DFT results

hydroxylated α-Al2O3(0001), with 15.3 bridging OH per nm², surface Al atom (bonded to 5 O; 1.4 Å below the adsorbate-free surface's top heavy atom) beside intact adsorbed TaCl5, coverage 0.73 per nm² by PBEsol ΔSCF on r2SCAN+rVV10 geometries (remark: its lab check passed, but had no case like this; its calibration, in a metal, may not carry over; a bond of the surface opens) → Al 2p3/2 binding energy (referenced to the vacuum level of the adsorbate-free surface, calibrated to one measured line) 77.73 eV
bare RuAl(110), surface Al atom (bonded to 6 Ru and 2 Al, and to O of the adsorbate; 0.1 Å above the adsorbate-free surface's top heavy atom) beside intact adsorbed acetic acid, coverage 1.00 per nm² by PBEsol ΔSCF on r2SCAN+rVV10 geometries (remark: its lab check passed, but had no case like this; its calibration, in a metal, may not carry over) → Fermi-referenced Al 2p3/2 XPS binding energy calibrated to a single measured peak 72.33 eV
bare NiAl(110) surface, surface Al atom (bonded to 6 Ni and 4 Al, and to O of the adsorbate; 0.1 Å above the adsorbate-free surface's top heavy atom; one of 2 alike) beside adsorbed atomic O, areal coverage of 1.08 per square nanometer by PBEsol ΔSCF on r2SCAN+rVV10 geometries (remark: its lab check passed, but had no case like this; its calibration, in a metal, may not carry over) → Fermi-referenced Al 2p3/2 XPS binding energy calibrated to a single measured peak 72.76 eV
bare AlN(10-10), surface Al atom (bonded to 3 N, and to N of the adsorbate; 0.1 Å below the adsorbate-free surface's top heavy atom) beside reacted SiMe3(NMe2) (split into C4H12NSi (on Al and N) and CH3 (on Al)), coverage 1.08 per nm² by PBEsol ΔSCF on r2SCAN+rVV10 geometries (remark: its lab check passed, but had no case like this; its calibration, in a metal, may not carry over; other products may be lower) → Al 2p3/2 binding energy (referenced to the vacuum level of the adsorbate-free surface, calibrated to one measured line) 77.57 eV